Relaxed structures from a DFT study of interstitial Si near the interface of SiO2 on Si3N4

They can include metastable forms and reference structures, such as a clean host or a free molecule. Learned potentials proposed many of the starting structures, and made any amorphous part.

A periodic cell (H11N81O75Si98, charge +3, net moment 1 μB), relaxed in r2SCAN:
265
Lattice="11.3 0 0 0 11.3 0 0.0291 0.0511 25.4063" pbc="T T T"
O 6.295 10.241 0.086
N 1.867 6.471 0.223
Si 7.047 8.833 0.196
O 9.056 5.902 0.324
Si 5.276 7.288 0.318
O 8.57 9.122 0.252
Si 3.235 9.762 0.324
O 10.701 10.688 0.347
N 10.768 7.896 0.424
Si 9.629 2.213 0.656
O 5.05 5.779 0.651
O 11.09 2.891 0.878
N 4.202 8.419 0.913
N 1.718 9.268 0.88
Si 1.155 1.956 1.022
Si 6.218 4.658 0.989
N 3.799 11.174 1.107
Si 3.505 3.853 1.182
N 8.321 3.09 1.281
Si 5.522 10.987 1.272
Si 10.05 6.634 1.372
O 2.567 2.569 1.488
N 6.304 1.079 1.616
N 5.103 3.472 1.622
N 6.511 7.884 1.673
N 9.279 0.848 1.831
N 11.261 5.533 1.947
Si 1.598 6.138 1.88
Si 10.68 11.165 1.938
Si 7.808 1.6 2.107
N 0.728 0.909 2.272
N 2.787 4.971 2.257
N 7.126 5.262 2.349
Si 5.025 8.552 2.487
Si 1.348 9.205 2.574
Si 5.537 2.192 2.713
Si 8.079 3.903 2.787
N 9.135 7.133 2.829
N 5.294 10.161 2.826
Si 7.393 6.874 2.9
N 11.025 9.776 2.868
Si 3.782 11.083 2.904
N 1.542 7.545 3.02
H 10.303 9.069 2.951
N 7.091 2.587 3.413
Si 11.026 4.649 3.411
H 3.5 7.146 3.495
N 2.431 10.201 3.517
N 4.316 1.324 3.627
N 0.935 3.468 3.695
N 9.533 3.882 3.71
N 4.388 7.571 3.716
Si 0.743 1.75 3.846
Si 2.449 4.277 3.789
H 9.76 1.946 4.095
N 10.489 1.348 4.449
Si 9.665 6.765 4.48
N 6.808 7.397 4.494
N 11.169 6.044 4.585
N 2.441 5.695 4.686
Si 1.36 6.938 4.679
N 1.987 1.182 4.915
N 3.475 3.565 4.964
N 8.441 5.595 5.045
Si 3.546 1.908 5.119
Si 1.907 10.758 5.097
H 7.425 2.509 5.2
Si 5.243 7.226 5.156
Si 9.048 4.069 5.43
N 0.336 10.464 5.66
Si 10.288 0.364 5.77
N 9.256 7.837 5.777
Si 3.316 5.019 5.934
Si 7.79 6.888 5.859
N 8.08 2.764 5.95
N 4.88 5.694 5.998
N 1.866 7.73 6.164
N 3.078 10.191 6.246
N 8.919 10.737 6.249
H 10.867 5.06 6.354
N 5.078 8.31 6.53
H 5.546 10.718 6.457
N 10.177 4.372 6.634
N 4.177 1.588 6.71
Si 3.361 8.565 6.76
Si 9.295 9.132 6.845
Si 4.273 11.183 6.996
N 10.736 0.897 7.31
N 7.02 6.599 7.342
N 2.295 5.208 7.355
Si 5.816 5.306 7.403
Si 0.367 10.69 7.367
Si 7.482 2.533 7.54
N 6.078 3.584 7.648
Si 1.827 6.836 7.705
N 7.711 9.204 7.723
Si 7.995 10.941 7.736
Si 6.348 8.18 7.817
N 6.811 0.915 7.927
N 10.758 9.323 7.906
Si 4.69 2.606 8.11
N 1.637 0.268 8.151
N 0.597 3.21 8.247
Si 10.257 3.844 8.218
N 3.156 7.749 8.293
Si 0.531 1.549 8.398
N 8.937 2.761 8.499
Si 1.969 4.106 8.623
N 4.214 10.902 8.729
N 4.925 5.594 8.817
N 3.294 3.16 8.93
N 0.585 6.989 8.922
Si 5.676 0.427 9.246
N 8.899 11.206 9.183
Si 0.204 8.64 9.262
Si 4.299 7.064 9.374
N 5.62 8.193 9.428
Si 2.587 11.029 9.45
Si 9.403 1.515 9.585
N 10.202 4.91 9.561
H 5.297 5.043 9.582
N 5.123 1.915 9.743
N 1.642 9.613 9.859
N 11.087 1.346 9.972
H 9.392 4.793 10.152
N 1.699 4.862 10.168
Si 0.23 5.773 10.171
N 6.482 10.688 10.301
Si 3.603 2.364 10.462
N 2.415 1.069 10.709
Si 8.07 11.207 10.663
Si 5.841 9.192 10.795
N 10.817 8.733 10.851
N 8.426 1.607 10.983
N 3.831 6.57 10.971
H 8.721 7.069 11.026
Si 2.926 5.083 11.335
Si 0.636 0.946 11.373
Si 1.062 9.295 11.427
Si 9.912 7.563 11.727
N 3.756 3.592 11.78
N 11.109 6.281 11.809
N 4.394 9.298 11.827
O 6.942 8.76 11.964
Si 3.618 7.786 12.144
N 8.677 10.78 12.248
N 1.923 8.077 12.324
N 0.912 10.739 12.283
Si 9.041 1.21 12.502
N 10.74 1.633 12.613
O 2.209 5.482 12.754
Si 1.102 6.651 12.863
Si 7.388 9.98 12.988
N 6.055 11.122 13.055
Si 4.567 10.33 13.248
N 9.576 8.167 13.317
Si 4.459 3.609 13.412
H 10.013 9.083 13.408
O 5.615 4.8 13.536
O 3.262 11.246 13.52
N 4.418 7.196 13.608
O 7.99 1.679 13.69
O 5.32 2.289 13.726
Si 1.707 10.831 13.773
Si 6.462 1.197 14
Si 5.845 6.298 13.985
O 7.4 6.73 14.007
Si 0.069 1.927 14.142
O 1.114 3.156 14.165
O 0.859 6.902 14.485
Si 8.397 7.97 14.54
O 0.899 0.602 14.643
O 1.727 9.44 14.617
N 7.522 9.45 14.639
O 3.484 3.886 14.717
N 4.797 9.578 14.877
Si 4.368 7.993 15.093
O 10.23 2.229 15.229
Si 2.089 3.437 15.435
Si 1.425 8.089 15.392
O 6.356 0.54 15.51
Si 6.263 10.208 15.613
O 5.551 6.86 15.694
O 9.06 7.755 15.993
O 3.021 7.659 16.06
O 2.304 2.043 16.258
O 1.325 4.503 16.452
O 0.638 8.374 16.746
Si 10.176 1.992 16.817
O 10.224 5.748 17.018
O 8.702 1.475 17.134
O 6.118 9.812 17.192
O 1.937 10.681 17.217
Si 1.623 0.991 17.31
O 11.317 0.965 17.285
O 5.671 4.796 17.269
Si 6.012 6.359 17.279
Si 9.171 6.918 17.369
Si 0.05 4.68 17.502
O 10.496 3.332 17.633
O 7.553 6.588 17.632
Si 1.215 9.408 17.897
Si 3.239 7.262 17.953
O 4.865 7.261 18.038
Si 7.947 1.666 18.538
O 4.638 2.733 18.467
O 6.797 0.585 18.636
O 7.274 3.136 18.614
Si 5.822 3.818 18.585
O 2.45 8.516 18.574
Si 5.811 10.645 18.582
O 2.237 1.507 18.709
O 9.755 7.614 18.706
O 4.349 11.335 18.673
O 11.268 9.729 18.845
O 0.596 5.069 18.967
Si 3.796 1.496 19.132
Si 10.077 8.912 19.631
O 9.003 1.381 19.706
O 5.767 4.883 19.813
O 8.631 9.611 19.801
O 6.059 9.705 19.877
Si 0.74 4.811 20.568
O 3.725 6.308 20.644
O 3.832 1.775 20.711
O 1.984 3.781 20.781
Si 7.374 9.765 20.839
Si 4.988 5.389 21.141
O 10.668 8.774 21.134
O 10.649 4.292 21.244
O 1.161 6.266 21.186
Si 8.88 0.92 21.254
Si 3.21 3.016 21.542
O 7.583 11.245 21.506
O 10.183 0.049 21.614
Si 2.59 6.806 21.715
O 2.791 8.413 21.819
O 4.407 4.067 21.859
O 8.827 2.337 22.037
O 7.269 8.589 21.954
O 5.877 6.316 22.114
Si 10.853 10.014 22.199
O 1.129 10.395 22.399
Si 10.02 3.365 22.451
O 2.638 2.381 22.884
O 11.222 2.379 22.893
Si 6.898 7.309 22.893
Si 2.176 9.329 23.007
O 2.906 6.133 23.163
O 8.212 6.438 23.255
O 10.103 9.541 23.553
Si 1.281 2.656 23.693
O 9.424 4.23 23.689
O 1.211 8.29 23.797
O 1.145 4.28 24.005
O 3.263 9.876 24.084
Si 2.301 5.341 24.441
Si 8.439 5.295 24.4
N 6.321 7.834 24.45
H 9.474 1.758 24.706
O 1.393 1.574 24.892
O 7.011 4.696 24.932
O 3.402 4.317 25.037
Si 10.105 9.382 25.155
Si 1.121 8.003 25.371

A periodic cell (H11N81O75Si98), relaxed in r2SCAN:
265
Lattice="11.3 0 0 0 11.3 0 0.0291 0.0511 25.4063" pbc="T T T"
O 6.362 10.151 0.197
N 1.858 6.496 0.332
Si 6.936 8.635 0.302
O 9.074 5.874 0.442
N 10.798 7.875 0.402
Si 3.296 9.769 0.396
O 10.56 10.611 0.365
Si 9.682 2.248 0.707
O 11.138 2.942 0.945
O 5.004 5.94 0.87
N 4.235 8.382 0.89
N 1.735 9.303 0.898
Si 1.212 2.017 1.094
Si 6.15 4.829 1.133
N 3.848 11.179 1.174
N 8.352 3.106 1.29
Si 3.529 3.834 1.338
Si 5.577 10.922 1.347
Si 10.092 6.643 1.428
N 6.321 1.057 1.652
O 2.613 2.546 1.715
N 5.134 3.526 1.759
N 9.311 0.879 1.864
N 6.693 7.983 1.882
Si 10.669 11.14 1.926
N 11.277 5.523 2.006
Si 1.591 6.154 1.956
Si 7.827 1.615 2.099
N 0.728 0.889 2.252
N 2.764 4.974 2.335
Si 5.095 8.429 2.431
N 7.158 5.301 2.46
Si 1.36 9.207 2.59
Si 5.571 2.174 2.758
Si 8.093 3.913 2.795
N 9.219 7.126 2.919
N 11.035 9.773 2.878
N 5.28 10.064 2.869
Si 3.829 11.028 2.948
Si 7.461 6.936 2.986
H 10.323 9.057 2.985
N 1.532 7.555 3.073
N 7.132 2.577 3.425
Si 11.038 4.629 3.454
H 3.684 6.879 3.486
N 2.439 10.19 3.534
N 4.371 1.276 3.678
N 9.547 3.859 3.721
N 4.45 7.489 3.721
N 0.928 3.436 3.753
Si 2.435 4.251 3.848
Si 0.752 1.708 3.855
H 9.765 1.879 4.075
N 10.497 1.299 4.451
N 11.219 6 4.65
Si 9.715 6.72 4.554
N 6.877 7.382 4.61
N 2.475 5.68 4.727
Si 1.397 6.927 4.717
N 1.999 1.15 4.926
N 3.481 3.53 4.997
Si 3.564 1.87 5.127
N 8.492 5.549 5.121
Si 1.927 10.721 5.107
H 7.435 2.466 5.185
Si 5.293 7.203 5.181
Si 9.067 4.003 5.434
N 0.35 10.413 5.648
Si 10.292 0.306 5.764
N 8.088 2.702 5.944
Si 7.837 6.83 5.942
N 9.313 7.767 5.865
Si 3.356 4.99 5.959
N 4.917 5.659 6.031
N 1.89 7.707 6.204
N 3.107 10.138 6.242
H 10.931 4.931 6.325
N 8.927 10.678 6.257
H 5.589 10.671 6.392
N 10.237 4.246 6.605
N 5.102 8.27 6.569
N 4.213 1.53 6.697
Si 3.391 8.519 6.8
Si 9.314 9.085 6.885
Si 4.324 11.124 6.96
N 10.746 0.846 7.295
Si 0.379 10.642 7.35
N 2.308 5.164 7.353
Si 5.836 5.256 7.442
N 7.049 6.537 7.415
Si 7.491 2.474 7.532
N 6.094 3.53 7.65
Si 1.854 6.786 7.719
N 7.722 9.151 7.745
Si 7.997 10.887 7.745
N 6.816 0.861 7.916
Si 6.362 8.119 7.861
N 10.779 9.293 7.914
N 1.655 0.209 8.112
Si 4.702 2.547 8.091
N 0.614 3.144 8.243
Si 10.277 3.767 8.202
N 3.193 7.669 8.321
Si 0.55 1.486 8.384
N 8.947 2.699 8.479
Si 1.975 4.055 8.602
N 4.245 10.829 8.687
N 3.285 3.087 8.867
N 4.935 5.518 8.853
N 0.589 6.948 8.892
Si 5.681 0.367 9.237
Si 0.262 8.605 9.243
N 8.896 11.153 9.187
Si 4.315 6.986 9.439
Si 2.612 10.955 9.399
N 10.22 4.846 9.525
N 5.64 8.118 9.463
Si 9.414 1.458 9.571
H 5.294 4.956 9.617
N 5.105 1.852 9.715
N 1.71 9.538 9.82
N 11.095 1.274 9.94
H 9.354 4.85 10.043
N 1.693 4.824 10.125
Si 0.236 5.732 10.139
N 6.484 10.641 10.293
Si 3.552 2.27 10.391
N 2.411 0.971 10.628
Si 8.069 11.176 10.679
H 8.803 7.061 10.776
N 10.89 8.719 10.812
Si 5.889 9.122 10.824
N 8.441 1.585 10.961
N 3.847 6.455 11.023
Si 0.65 0.873 11.337
Si 2.884 4.992 11.337
Si 1.151 9.227 11.409
Si 9.924 7.547 11.592
N 3.557 3.409 11.708
N 11.113 6.266 11.749
O 7.081 8.749 11.889
N 4.496 9.126 11.892
N 0.957 10.69 12.231
N 8.73 10.785 12.248
Si 3.712 7.627 12.277
N 1.995 8.006 12.311
Si 9.068 1.203 12.486
N 10.789 1.601 12.566
O 2.14 5.401 12.739
O 5.434 4.664 12.867
Si 1.088 6.63 12.852
Si 7.497 9.906 13.002
N 6.138 11.022 13.034
N 9.44 8.146 13.103
Si 4.398 3.449 13.254
Si 4.669 10.196 13.28
H 10.062 8.874 13.438
O 3.38 11.161 13.374
O 7.982 1.702 13.627
O 7.25 6.637 13.642
O 5.313 2.188 13.672
Si 1.829 10.814 13.68
Si 5.813 5.893 13.831
N 4.489 7.015 13.753
Si 6.487 1.123 13.958
Si 0.096 1.837 14.119
Si 8.271 7.75 14.275
O 0.848 3.241 14.371
O 0.758 6.97 14.418
O 1.219 0.738 14.487
O 3.409 3.732 14.554
N 7.559 9.297 14.642
O 1.673 9.494 14.554
N 4.834 9.504 14.881
O 10.187 1.579 15.151
O 5.977 5.093 15.243
Si 4.412 7.892 15.249
Si 1.469 8.113 15.346
Si 2.06 3.472 15.441
O 6.449 0.45 15.459
O 9.12 7.144 15.475
Si 6.288 10.11 15.629
O 2.933 7.665 15.873
O 5.53 7.322 16.316
O 2.27 2.135 16.366
O 1.449 4.646 16.442
O 10.259 3.72 16.623
Si 6.17 5.848 16.648
O 0.551 8.494 16.601
Si 10.086 2.121 16.657
Si 9.046 6.716 17.003
O 7.712 5.815 17.144
O 8.656 1.711 17.203
Si 0.037 4.714 17.295
O 6.13 9.919 17.251
O 1.61 10.842 17.35
O 10.5 6.105 17.369
Si 1.544 1.18 17.478
O 11.279 1.53 17.565
O 5.364 5.061 17.766
Si 0.73 9.56 17.814
O 8.751 7.992 17.94
O 10.509 9.982 18.243
O 4.707 2.708 18.388
Si 7.942 1.807 18.633
Si 5.855 10.723 18.644
O 6.849 0.665 18.703
O 7.241 3.261 18.755
Si 5.744 3.884 18.802
O 0.294 4.306 18.83
O 4.394 0.103 18.863
O 2.282 1.57 18.852
Si 9.662 8.784 19.003
O 1.315 8.671 19.077
Si 3.854 1.6 19.201
O 9.03 1.47 19.774
O 6.172 9.806 19.952
Si 0.19 7.906 20.05
O 8.72 9.422 20.123
O 5.631 4.594 20.232
Si 3.727 8.277 20.304
Si 0.505 4.757 20.366
O 0.638 6.387 20.405
O 3.937 6.66 20.632
O 3.938 2.161 20.712
O 1.873 4.011 20.793
Si 7.417 9.781 20.99
Si 9.014 0.914 21.297
O 10.527 4.327 21.294
Si 4.888 5.546 21.305
O 0.053 8.796 21.389
Si 3.108 3.27 21.549
O 10.357 0.051 21.583
O 7.725 11.258 21.604
O 3.144 8.842 21.767
O 7.173 8.667 22.122
O 8.925 2.273 22.166
O 4.027 4.463 22.15
O 5.997 6.295 22.183
Si 11.096 10.107 22.303
Si 9.981 3.437 22.555
O 1.297 10.588 22.705
O 2.558 2.4 22.762
Si 6.885 7.342 23.013
O 11.249 2.641 23.127
Si 2.379 9.421 23.054
O 8.245 6.554 23.413
O 10.196 9.56 23.532
Si 1.401 2.917 23.727
O 9.293 4.273 23.754
O 1.481 4.6 23.785
O 1.469 8.268 23.792
O 3.75 6.548 24.034
O 3.427 9.934 24.178
Si 8.382 5.364 24.52
N 6.164 7.765 24.493
Si 2.599 5.497 24.582
H 9.576 1.777 24.76
O 1.585 1.867 24.949
O 6.94 4.816 25.069
Si 10.021 9.297 25.114
O 3.414 4.229 25.192
Si 4.732 7.18 25.205
Si 1.166 8.035 25.364
O 8.506 8.894 25.386

A periodic cell (H11N81O75Si98, charge +3, net moment 1 μB), relaxed in r2SCAN:
265
Lattice="11.3 0 0 0 11.3 0 0.0291 0.0511 25.4063" pbc="T T T"
O 6.289 10.25 0.084
N 1.867 6.481 0.215
Si 7.046 8.847 0.2
O 9.034 5.942 0.307
Si 5.283 7.298 0.326
O 8.568 9.14 0.26
Si 3.239 9.771 0.333
O 10.704 10.704 0.347
N 10.767 7.907 0.419
O 5.049 5.788 0.646
Si 9.623 2.22 0.651
O 11.09 2.894 0.854
N 4.202 8.427 0.912
N 1.716 9.28 0.874
Si 1.154 1.962 1.013
Si 6.213 4.664 0.996
N 3.798 11.184 1.11
Si 3.503 3.861 1.181
N 8.321 3.103 1.28
Si 5.522 10.997 1.276
Si 10.041 6.646 1.369
O 2.566 2.576 1.475
N 6.303 1.091 1.615
N 5.099 3.48 1.624
N 6.509 7.891 1.667
N 9.275 0.859 1.826
N 11.252 5.538 1.934
Si 1.59 6.145 1.878
Si 10.678 11.18 1.943
Si 7.806 1.613 2.107
N 2.779 4.978 2.249
N 0.728 0.92 2.266
N 7.125 5.271 2.347
Si 5.023 8.559 2.492
Si 1.346 9.214 2.574
Si 5.534 2.199 2.717
Si 8.078 3.913 2.79
N 9.134 7.144 2.825
N 5.294 10.168 2.826
Si 7.394 6.882 2.905
N 11.024 9.785 2.862
Si 3.781 11.092 2.911
N 1.538 7.552 3.01
H 10.299 9.084 2.967
N 7.088 2.599 3.411
Si 11.022 4.657 3.409
H 3.511 7.128 3.493
N 2.429 10.208 3.515
N 4.315 1.331 3.629
N 0.932 3.476 3.685
N 9.532 3.889 3.709
N 4.389 7.572 3.714
Si 0.742 1.757 3.846
Si 2.447 4.284 3.787
H 9.76 1.956 4.106
N 10.488 1.345 4.442
Si 9.666 6.775 4.481
N 6.808 7.41 4.49
N 11.17 6.052 4.574
N 2.444 5.703 4.679
Si 1.362 6.946 4.678
N 1.986 1.188 4.91
N 3.472 3.572 4.959
N 8.439 5.606 5.036
Si 3.543 1.916 5.126
Si 1.905 10.764 5.102
H 7.419 2.521 5.205
Si 5.244 7.232 5.16
Si 9.045 4.08 5.434
N 0.336 10.467 5.66
Si 10.289 0.368 5.774
N 9.259 7.845 5.776
Si 3.315 5.027 5.934
Si 7.791 6.899 5.859
N 8.078 2.775 5.95
N 4.882 5.697 5.991
N 1.865 7.738 6.157
N 3.08 10.2 6.243
N 8.919 10.742 6.252
H 10.864 5.072 6.362
N 5.079 8.318 6.525
H 5.542 10.728 6.457
N 10.173 4.384 6.635
N 4.173 1.598 6.711
Si 3.362 8.573 6.759
Si 9.298 9.138 6.853
Si 4.271 11.192 7.003
N 10.74 0.904 7.307
N 7.019 6.605 7.336
N 2.293 5.213 7.352
Si 5.816 5.31 7.402
Si 0.367 10.695 7.373
Si 7.481 2.537 7.544
N 6.077 3.589 7.646
Si 1.824 6.842 7.703
N 7.712 9.208 7.723
Si 7.995 10.947 7.743
Si 6.348 8.185 7.822
N 6.808 0.92 7.926
N 10.761 9.326 7.91
Si 4.689 2.613 8.119
N 1.635 0.27 8.159
N 0.599 3.215 8.237
Si 10.258 3.847 8.22
N 3.155 7.756 8.283
Si 0.531 1.555 8.404
N 8.937 2.764 8.497
Si 1.969 4.111 8.628
N 4.211 10.911 8.73
N 4.922 5.602 8.808
N 3.295 3.169 8.935
N 0.586 6.992 8.917
N 8.898 11.213 9.187
Si 5.675 0.432 9.252
Si 0.211 8.644 9.271
Si 4.293 7.07 9.373
N 5.617 8.196 9.425
Si 2.585 11.033 9.463
Si 9.398 1.524 9.595
N 10.203 4.914 9.556
H 5.28 5.046 9.576
N 5.123 1.922 9.747
N 1.649 9.611 9.867
N 11.083 1.361 9.973
H 9.39 4.807 10.145
N 1.694 4.859 10.172
Si 0.23 5.777 10.173
N 6.482 10.688 10.297
Si 3.603 2.373 10.474
N 2.413 1.079 10.712
Si 8.067 11.21 10.67
Si 5.839 9.193 10.8
N 10.822 8.731 10.854
N 8.417 1.613 10.987
N 3.81 6.572 10.955
H 8.722 7.07 11.018
Si 2.918 5.088 11.347
Si 0.624 0.957 11.381
Si 1.068 9.296 11.44
Si 9.909 7.562 11.728
N 3.757 3.601 11.793
N 11.113 6.287 11.798
N 4.39 9.298 11.813
O 6.949 8.755 11.955
Si 3.633 7.777 12.147
N 0.876 10.753 12.268
N 8.669 10.786 12.252
N 1.937 8.088 12.36
Si 9.031 1.215 12.51
N 10.725 1.663 12.614
O 2.208 5.495 12.766
Si 1.085 6.656 12.883
Si 7.392 9.964 12.993
N 6.045 11.102 13.06
N 9.551 8.162 13.311
Si 4.55 10.305 13.259
Si 4.462 3.602 13.435
H 10.069 9.025 13.463
O 3.205 11.16 13.543
O 5.628 4.776 13.595
N 4.499 7.196 13.562
O 7.979 1.673 13.7
O 5.306 2.262 13.713
Si 1.63 10.805 13.786
Si 6.451 1.178 14
Si 5.86 6.287 14.02
Si 0.064 1.959 14.14
O 7.418 6.702 14.076
O 1.12 3.176 14.182
O 0.727 6.896 14.463
O 0.889 0.641 14.629
Si 8.407 7.96 14.563
N 7.524 9.437 14.645
O 1.422 9.462 14.642
O 3.492 3.845 14.746
N 4.793 9.556 14.872
Si 4.31 7.968 15.063
O 10.245 2.254 15.254
Si 1.395 8.044 15.387
O 6.347 0.523 15.513
Si 2.097 3.4 15.463
Si 6.246 10.185 15.595
O 5.508 6.88 15.739
O 2.933 7.64 15.787
O 9.096 7.765 16.011
O 2.302 1.988 16.279
O 1.337 4.466 16.482
Si 10.227 1.958 16.831
O 0.702 8.252 16.824
O 10.175 5.68 17.017
O 8.736 1.483 17.147
O 6.126 9.812 17.192
O 0.034 0.875 17.27
Si 1.643 0.891 17.314
O 5.683 4.794 17.255
Si 5.989 6.37 17.295
O 1.999 10.577 17.297
Si 9.169 6.894 17.368
Si 0.051 4.663 17.496
O 7.548 6.581 17.617
O 10.578 3.269 17.69
Si 1.322 9.249 17.955
O 4.918 7.162 18.23
O 4.65 2.716 18.427
Si 7.981 1.693 18.54
Si 5.824 3.81 18.544
O 6.835 0.606 18.644
O 7.284 3.152 18.631
Si 5.862 10.666 18.562
O 2.25 1.449 18.714
O 9.747 7.57 18.728
O 2.478 8.34 18.75
O 4.392 11.328 18.718
O 0.063 9.63 18.892
O 0.548 5.121 18.967
Si 3.809 1.494 19.116
Si 3.924 7.875 19.302
Si 10.126 8.868 19.632
O 9.024 1.419 19.724
O 5.731 4.87 19.802
O 8.698 9.62 19.806
O 6.127 9.709 19.853
Si 0.676 4.813 20.541
O 3.705 6.5 20.541
O 3.855 1.847 20.688
O 1.913 3.773 20.733
Si 7.434 9.772 20.825
Si 4.988 5.431 21.097
O 10.6 4.312 21.25
O 1.139 6.251 21.203
O 10.671 8.755 21.168
Si 8.889 0.936 21.259
Si 3.15 3.048 21.496
O 7.6 11.249 21.502
O 10.188 0.061 21.623
O 4.258 4.21 21.813
Si 2.501 6.851 21.767
O 2.757 8.447 21.817
O 7.293 8.6 21.947
O 8.811 2.34 22.065
O 5.818 6.404 22.059
Si 10.841 10.018 22.203
O 1.115 10.426 22.418
Si 9.999 3.375 22.463
O 2.625 2.408 22.852
O 11.216 2.402 22.889
Si 6.891 7.335 22.886
Si 2.16 9.375 23.031
O 2.924 6.159 23.153
O 8.163 6.401 23.219
O 10.1 9.55 23.563
Si 1.278 2.675 23.684
O 9.421 4.239 23.708
O 1.223 8.291 23.79
O 1.154 4.306 23.978
O 3.268 9.896 24.086
Si 8.42 5.298 24.402
Si 2.306 5.352 24.445
N 6.322 7.846 24.445
H 9.458 1.764 24.702
O 1.408 1.593 24.877
O 6.997 4.693 24.932
O 3.407 4.327 25.029
Si 10.103 9.398 25.165
Si 1.119 8.014 25.374
